Q: What does r²SCAN give for the neutral In vacancy (site 4 of 6) in In6P2As3Sb (No. 156) (36-atom supercell)?
A: The N(E) within ~0.4 eV of EF is 0.344 states/eV per atom.

Q: What does r2SCAN+D3(BJ)-ATM+SOC give for GaBaSbF (No. 129)?
A: The formation enthalpy is -1.93 eV per atom.

Q: What does HISS give for the neutral vanadium vacancy in VTa3N4 (No. 187) (32-atom supercell) (remark: doubtful: the moment doesn't fit the electron count, so bands are partly filled on this k-mesh)?
A: The calculated gap between the highest occupied and lowest unoccupied levels is 0.000 eV, the net spin magnetization integrated over the cell is 1.889 μ_B and the max. atomic spin moment ms is 0.808 μ_B.

Task: estimate the HSE06+D3(BJ) result for ZrSnTe4 (P2/m) (remark: doubtful: it includes the strain energy of another functional's geometry).
Answer: formation enthalpy -0.52 eV per atom

Q: What does GGA-PBEsol give for InCuHf2(1 0 0) (No. 139) (4.4 Å thick)?
A: The surface energy σ is 1.73 J/m².

Q: What does SCAN+rVV10 give for Na2FrAsS4 (No. 121) (remark: doubtful: it includes the strain energy of another functional's geometry)?
A: The formation enthalpy is -0.99 eV per atom.

Q: What does optPBE-vdW give for ordered Mg2.5Zn0.5Ga2 (No. 123)?
A: The N(E) within ~0.4 eV of EF is 0.365 states/eV per atom.

Q: What does r²SCAN give for NiCoSi2(0 0 1) (No. 4) (13.3 Å thick)?
A: The surface energy σ is 1.37 J/m².

Q: What does HSE give for L21 AlRh2Mn(1 1 0) (8.4 Å thick)?
A: The magnetic moment is 1.26 μB/atom.

Q: What does GGA-PBEsol give for Cu incorporated on the Si sublattice in C40 CrSi2 (1/18 substitution) (remark: doubtful)?
A: The energy of substitution is 1.08 eV.

Task: estimate the HSE result for the (1 1 0) facet of cotunnite (PbCl2) (7.2 Å thick).
Answer: EA 2.85 eV

Q: What does r2SCAN+SOC give for Cu2Y2Mg (No. 127) (remark: doubtful)?
A: The N(E) within ~0.2 eV of EF is 0.923 states/eV per atom.

Q: What does r²SCAN give for PtTe5 (No. 10)?
A: The formation enthalpy is -0.17 eV per atom.

Task: estimate the r²SCAN result for Ga2Zr4Se3S5 (No. 8) (remark: doubtful: it includes the strain energy of another functional's geometry).
Answer: formation enthalpy -1.38 eV per atom

Task: estimate the r2SCAN+rVV10 result for the (100) surface of SrZn2Sn2 (P21/m) (14.0 Å film) (remark: doubtful).
Answer: N(E) within ~0.2 eV of EF 0.261 states/eV per atom

Task: estimate the GGA-PBEsol result for Li2MgSnSe2S2 (Pc).
Answer: electron effective mass 0.33 m0